First-principles data

amorphous phase of In-Ga-Zn-O with 2:1:1 cation stoichiometry, In atom (neighbours O at 2.07, 2.09, 2.15, 2.17 and 2.24 Å; nearest metal Ga at 3.14 Å; 3.64 Å from the defect) at an O vacancy (charge +2; the missing O was bonded to 2 Ga and 1 Zn; nearest metals Ga at 1.8 Å, Zn at 1.9 Å, Ga at 2.7 Å, Ga at 2.7 Å and Ga at 3.4 Å) / r2SCAN (remark: not checked against measurements; a learned potential made the glass; without the cell's charged background, about 0.2 eV higher per unit of positive charge; with the core hole its sign may differ) / initial-state chemical shift of the In 1s binding energy from its mean in the defect-free film 0.22 eV / In 1s binding energy shift in the initial-state approximation, relative to the same atom without the defect 0.51 eV
Si on C's site near the interface of SiO2 on 4H-SiC(1-100), 2.1 Å into the 4H-SiC from interface 2, at a site bonded to 4 Si / HISS (remark: one site in one model; a metastable level in HSE06; includes a wider rearrangement of the stack; its rebonding leaves an atom further out short of a bond; not converged with the cell's size; its depth differs with its charge; the same calculation in HSE06 missed its lab check) / +4/+3 trap level above the valence band edge of 4H-SiC 0.56 eV
a-HfO2 (6.7 OH/nm²), band of the antisymmetric Mo-O stretch of O bonded to Hf and Mo (one mode per cell) at the reacting site after the step O-H* + MoO2Cl2 → O-MoO2Cl* + HCl, 1.2 nm² cell / rev-vdW-DF2 (remark: not checked against measurements; one small patch, and a learned potential made the glass; the product may have lower forms) / infrared intensity per cell for polarization perpendicular to the surface 12 km/mol
amorphous phase of In-Ga-Zn-O with 2:1:2 cation stoichiometry, mean spectrum of 8 random O atoms, defect-free, quenched sample 5, 1 eV broadening, energy scale calibrated to ZnO's measured peak / r2SCAN with a full core hole (remark: not checked against measurements; a learned potential made the glass) / σ_peak of the O K-edge absorption (single peak) 0.94 Mb
formation of SiF(OH)3 and Si2H6 from HF and Si(OH)3(SiH2SiH3) in aqueous solution, undissociated molecules at 1 mol/L in pure water, no explicit solvent / ωB97M-V/SMD//B3LYP-D4 (remark: checked against only a few measurements; the continuum hydrates HF too weakly) / Gibbs free energy change for the reaction at 25 °C -160.7 kJ mol⁻¹ / reaction electronic energy -148.6 kJ mol⁻¹
alpha-SnO, indium–nitrogen defect pair (In_Sn–N_O), charge 0, Cs symmetry, local vibrational mode: the 2nd highest of 2 / RPBE at r2SCAN's lattice (remark: its lab check passed, but had no case like this) / vibrational frequency in the harmonic approximation 553 cm^-1
wurtzite AlN [P63mc], Y on Al's site next to a vacancy of N, charge 0, spin 1/2, about Cs symmetry, nucleus: N with 4 Al at 1.87 to 1.90 Å, 3.68 Å from the atom with the most spin, mean of 2 alike / HSE06 (remark: the sign means little, as η is near 1) / ¹⁴N nuclear quadrupole coupling constant -0.12 MHz / EFG asymmetry (V_xx − V_yy)/V_zz 0.90
gas-phase protonolysis Al(CH3CH(CH3)O)(CH3)2 + PH3 → Al(CH3CH(CH3)O)(CH3)(PH2) + CH4 / r2SCAN-D4//ωB97X-D3(BJ) / H(products) − H(reactants) at 298 K -52.0 kJ mol⁻¹
transition state for gas-phase ligand exchange between Ru(CH3)2Cl2 and Al(CH3)3 to give Ru(CH3)3Cl and Al(CH3)2Cl, triplet path, step 2 of 2 / ωB97X-D3(BJ) / distance between the Al and Cl atoms that become bonded in the reaction 2.19 Å / bond order (Mayer) of the Al–Cl bond formed on going from reactants to products 0.80
cubic Y2O3 [Ia-3], Zn on Y's site, on the Y site with 6 O neighbours at a mean 2.28 Å, net spin 1 μB at charge 0 and 0 μB at charge -1 / HSE06 (remark: the same atoms are lower as another defect) / mass-weighted displacement ΔQ between charge states 0 and -1 2.68 amu^½ Å / peak atomic displacement for the 0/-1 charge-state pair 0.15 Å
gallium zinc oxide (amorphous, 1 Ga per 1 Zn), Ga atom (bonded to 4 O at 1.79 to 1.93 Å), defect-free, quenched sample 4 / HSE06 on r2SCAN geometries (remark: such values missed their lab check; a learned potential made the glass) / ⁷¹Ga C_Q -26.7 MHz
H loss from SiH3N(C(CH3)(NCH(CH3)2))(CH(CH3)2)* on Co(0001) to give SiH2N(C(CH3)(NCH(CH3)2))(CH(CH3)2)* and H* / RPBE//rev-vdW-DF2 (remark: the path may rise further; it probably has a faster way to split; only an estimate, as no saddle converged; further bonds break past the saddle) / transition-state energy referenced to the vapour-phase reactant 1.27 eV
cyclo[CH(SiCl2)CHCHCHCH]* dissociating to (Cp)* + SiCl2* on the molybdenum/silicon-terminated tetragonal MoSi2(110) surface / harmonic transition-state theory on r2SCAN+rVV10//rev-vdW-DF2 (remark: the same calculation in rev-vdW-DF2 missed its lab check on barriers) / decadic logarithm of the forward rate coefficient in s⁻¹ at 200 °C 1.2 / decadic logarithm of the forward rate coefficient in s⁻¹ at 300 °C 3.7 / decadic logarithm of the forward rate coefficient in s⁻¹ at 400 °C 5.4 / common logarithm of the rate constant of the back reaction in s⁻¹ per site, at 300 °C and unit coverages 7.2
C [Fd-3m], O_i at the Lomer dislocation, Burgers vector 1/2⟨110⟩, line along ⟨110⟩, glide plane (001), core structure: 5/7 ring, one defect per 10.1 Å of line / r2SCAN (remark: the crystal between the cell's cores is strongly sheared) / shortest interatomic distance from O in the bulk crystal (charge state 0) 1.27 Å / Löwdin atomic charge on O in the bulk (q = 0) -0.30 e / relaxation volume Ω_rel in the bulk for charge state 0 10.0 Å3
β-Ga2O3, carbon–carbon defect pair (C_O–C_O), charge +1, spin 1/2, on the O site with 3 Ga at a mean 1.91 Å and the O site with 3 Ga at a mean 1.91 Å, about Ci symmetry, nucleus: O with 4 Ga at 1.87 to 2.05 Å, 2.8 Å from the atom with the most spin, mean of 2 alike / HSE06 / a_iso(¹⁷O) 0.33 MHz / anisotropic part b of the ¹⁷O hyperfine interaction (A∥ = a_iso + 2b) -5.30 MHz / ¹⁷O C_Q -1.76 MHz / EFG asymmetry (V_xx − V_yy)/V_zz 0.88 / spin density integrated over the atom's Voronoi cell 0.029 electrons / integrated p spin density inside the atomic PAW sphere 0.023 electrons
Nb_Ga-substituted α-Ga2O3 (R-3c) at an Nb fraction of 1.56% on the Ga site, 6.5×10²⁰ cm⁻³, periodic array of neutral dopants, at the undoped r2SCAN lattice, no spin-orbit coupling / r2SCAN (remark: the same calculation in HSE06 missed its lab check; dopant states pin the Fermi level, so the carrier count is an estimate) / conductivity effective mass along c (pristine host, rigid-band model, same electron density) 0.307 m_e / in-plane (⊥ c) electron optical mass for the rigid-band host at equal carrier concentration 0.298 m_e
Si(111):H (1 H per top Si), etch step (*Si)2SiI2 → the surface without it + SiI2(g) (SiI2 leaving; once the site has reacted with 1 HI), 1.15 nm² cell / rev-vdW-DF2//r2SCAN+rVV10 (remark: r2SCAN+rVV10 missed its lab check on barriers; the saddle may be that of another motion) / energy barrier 2.03 eV / effective activation energy E_a,eff (largest rise from any state to any subsequent state, desorption included) 2.61 eV
Lu2Ni2Al [Immm] / r2SCAN (remark: not checked against measurements) / ballistic conductance per unit area across the (001) plane 0.524 ×10¹⁵ S/m² / ballistic conductance per unit area across the (100) plane 0.676 ×10¹⁵ S/m² / ballistic conductance per unit area across the (010) plane 0.356 ×10¹⁵ S/m² / ballistic conductance per unit area across the (110) plane 0.597 ×10¹⁵ S/m² / ballistic conductance per unit area across the (101) plane 0.687 ×10¹⁵ S/m² / ballistic conductance per unit area across the (011) plane 0.417 ×10¹⁵ S/m²
wurtzite GaN [P63mc], B on Ga's site next to interstitial N, charge 0, Cs symmetry, local vibrational mode: the 6th highest of 10, mostly of atoms other than the defect's N and B, in a phonon gap / r2SCAN / fraction of the mode's kinetic energy on one N atom 1.36 Å from the defect N atom 0.41 / KE(N)/KE(mode) for N at 1.64 Å from defect B (higher ratio of 2 such atoms) 0.14 / kinetic energy distribution (KED) fraction for the more weakly contributing of 2 N atoms located 1.64 Å from the defect B 0.14 / KE(defect B)/KE(mode) 0.08
the gas-phase ligand exchange TiCpCl3 + Al(CH3)3 → Ti(CH3)Cl3 + Al(CH3)2Cp / r2SCAN-D4//ωB97X-D3(BJ) (remark: not checked against measurements; a lower saddle may exist) / enthalpy of the singlet transition state for step 2 of 2 relative to the separated reactants at 298 K 102.3 kJ mol⁻¹
amorphous phase of In-Ga-Zn-O with 2:3:1 cation stoichiometry, O atom (bonded to 1 In and 2 Ga; 2.41 Å from the defect) at an O vacancy (charge +2; the missing O was bonded to 2 In and 2 Ga; nearest metals Ga at 2.1 Å, In at 2.3 Å, Ga at 2.4 Å, In at 2.7 Å and Ga at 3.3 Å) / r2SCAN (remark: such values missed their lab check; a learned potential made the glass) / ¹⁷O quadrupolar coupling constant C_Q 5.09 MHz / electric-field-gradient (EFG) asymmetry η 0.04
anatase TiO2 (I41/amd) with Cl on 0.781% of the O sites (4.6×10²⁰ cm⁻³), periodic array of neutral dopants, at the undoped r2SCAN lattice, a competing form, site symmetry mm2 / r2SCAN (remark: not checked against measurements) / energy relative to the preferred form with site symmetry m 0.10 eV / interatomic distance from Cl averaged over its first nearest neighbors (1NN) 2.340 Å / d_min(Cl–NN) 2.270 Å / maximum nearest-neighbour distance of Cl 2.481 Å / deviation of the chlorine position from the ideal site 0.42 Å
4H-SiC [P63mc], Mg on Si's site next to Mg on Si's site, 4H polytype, charge 0, spin 2, on the hexagonal site of Si and the quasi-cubic site of Si, about C1 symmetry, nucleus: Si with 4 C at 1.82 to 1.89 Å, 1.82 Å from the atom with the most spin / r2SCAN on HSE06 geometries (remark: a state with opposed spins is lower; the ground state is unsure) / spin density integrated over the atom's Voronoi cell 0.010 electrons
silylation channel of the gas-phase ReCl5 + SiHCl3 reaction leading to Re(SiCl3)Cl4 + HCl / PW6B95-D3(BJ)//ωB97X-D3(BJ) (remark: not checked against measurements; strong spin-orbit coupling is left out) / activation enthalpy at 298 K relative to the separated reactants on the triplet surface 114.3 kJ mol⁻¹
GaAs (F-43m) with Sc on 1.56% of the Ga sites (3.4×10²⁰ cm⁻³), periodic array of neutral dopants, at the undoped r2SCAN lattice, no spin-orbit coupling / LAK on r2SCAN geometries (remark: the same calculation in HSE06 missed its lab check) / calculated Δ(E_C − E_V) on doping for the host-like band edges 0.055 eV
protolytic elimination of HCl from PtCl2(CO)2 + CH3CH2OH to form Pt(CH3CH2O)Cl(CO)2 in the gas phase / transition-state theory with Eckart tunneling on PBE0-D3(BJ)//ωB97X-D3(BJ) (remark: the same calculation in ωB97M-V missed its lab check on rates) / log10 k_HPL at 100 °C (k in cm³/molecule/s) -28.3 / log10 k_HPL at 200 °C (k in cm³/molecule/s) -25.5 / log10 k_HPL at 300 °C (k in cm³/molecule/s) -23.7 / log10 k_HPL at 400 °C (k in cm³/molecule/s) -22.4
gallium zinc oxide (amorphous, 2 Ga per 1 Zn), O atom (bonded to 2 Ga and 1 Zn; 3.34 Å from the defect) at interstitial H (charge -1; as H on metal; nearest metals Ga at 1.6 Å, Zn at 2.1 Å, Zn at 2.8 Å, Ga at 2.9 Å and Zn at 3.5 Å) / r2SCAN (remark: such values missed their lab check; a learned potential made the glass; usually not the lowest form at this charge; includes a lasting rearrangement of the glass) / ¹⁷O quadrupolar coupling constant C_Q 3.42 MHz / electric-field-gradient (EFG) asymmetry η 0.19
Si0.5Ge0.5(100)-(2×1):Cl with one Cl per dimer atom, surface Si atom (bonded to 2 Si and Ge, and to O of the adsorbate; 3.5 Å below the adsorbate-free surface's top heavy atom) beside reacted H2O2 (split into 2 × OH (on Si)), coverage 0.82 per nm² / r2SCAN on r2SCAN+rVV10 geometries (remark: one random arrangement of the alloy; other products may be lower) / atoms-in-molecules (AIM) charge on Si in the ground state 0.71 e / atoms-in-molecules (AIM) charge on Si with the core vacancy present and its charge counted -0.18 e
gaseous MoClBr4, name: tetrabromochloromolybdenum / binary-encounter-Bethe (BEB) theory on G0W0 levels//ωB97X-D3(BJ) (remark: not checked against measurements) / Maxwellian-averaged ionization rate coefficient at an electron temperature of 2 eV 9.3e-16 m³/s / Maxwellian-averaged ionization rate coefficient at an electron temperature of 3 eV 7.4e-15 m³/s / Maxwellian-averaged ionization rate coefficient at an electron temperature of 5 eV 4.5e-14 m³/s / Maxwellian-averaged ionization rate coefficient at an electron temperature of 10 eV 2.1e-13 m³/s
w-Al0.75Sc0.25N with 2.08% As on the anion sublattice, stress-free, one quasi-random Al36Sc12N47As cell, uniform polarization reversal through the layered hexagonal structure / HSE06 on r2SCAN+rVV10 geometries / calculated E_gap (at the transition state) 2.58 eV
otherwise H-covered Ge(001)-2×1, reaction Sb(CH3)3(g) → Sb(CH3)2* + CH3* (dissociative adsorption) at the two atoms of one dimer (bare Ge and bare Ge), 2.56 nm² cell / rev-vdW-DF2//r2SCAN+rVV10 (remark: not checked against measurements) / adsorption energy before reaction (negative if bound) -1.21 eV / energy of reaction from isolated reactants to product, at the best site identified -1.98 eV
DB_As (back bonds to two Ga and one In) near the interface of Al2O3 with (110)-oriented In0.5Ga0.5As, 1.0 Å into the In0.5Ga0.5As from interface 1, the upper (110) face of In0.5Ga0.5As against Al2O3, total charge 0, reaction: As• + H2O → As-OH + H / RPBE (remark: one path at one site in one model; the released atom ends up bonded, not free; an end point may not be fully relaxed; the climb out of an intermediate well exceeds this barrier; more than one step, with one saddle converged; not checked against measurements) / reverse reaction barrier 0.12 eV